Simulation summary

Crystal; Space group; System; Functional; Result
MgTaPd6; P4/mmm; In substituting for Mg, 1 in 4; GGA-PBEsol; DOS within ~0.4 eV of EF 0.460 states/eV per atom
ordered Ba0.75Sr0.25Mg2; R3m; Sn atom occupying a Mg lattice site (SnMg) (site 4 of 4), 1 of 32 replaced; TM; DOS within ~0.4 eV of EF 0.839 states/eV per atom
PdGeSe4; P-1; -; HISS; DOS within ~0.4 eV of EF 0.118 states/eV per atom
FeGe2; I4/mcm; Al substituting for Fe, 1 in 8; r²SCAN; "DOS within ~0.4 eV of EF 0.359 states/eV per atom; spin polarization P close to the Fermi level 3.98 %; total spin magnetic moment of the cell 11.28 Bohr magnetons; largest local magnetic moment (spin contribution) 2.283 Bohr magnetons"
Rh2ZnIn5; P42/m; -; HSE; DOS within ~0.4 eV of EF 0.276 states/eV per atom
Sc6S5; C2/m; -; HSE; DOS within ~0.4 eV of EF 0.402 states/eV per atom
AgRh3Pt5; Fmm2; -; r2SCAN+rVV10; DOS within ~0.4 eV of EF 1.529 states/eV per atom
Y3Pd8Cu; Cm; neutral Pd vacancy (VPd) (site 2 of 4), 36-atom supercell; r²SCAN; DOS within ~0.4 eV of EF 0.447 states/eV per atom
WMo2VTe8; Pmm2; -; rVV10; "DOS within ~0.4 eV of EF 0.404 states/eV per atom; spin polarization P close to the Fermi level -11.86 %; largest local magnetic moment (spin contribution) 0.758 Bohr magnetons"
TiCr2Mn; F-43m; Sn atom occupying a Cr lattice site (SnCr) (next to 4 Cr and 4 Ti), 1 of 16 replaced; r²SCAN; DOS within ~0.4 eV of EF 0.741 states/eV per atom
WIr2In; P4/mmm; Pb atom occupying an In lattice site (PbIn), 1 of 8 replaced; GGA-PBEsol; DOS within ~0.4 eV of EF 0.475 states/eV per atom
ScAg2Sb; P4/mmm; neutral Sb vacancy (VSb), 32-atom supercell; GGA-PBEsol; DOS within ~0.4 eV of EF 0.459 states/eV per atom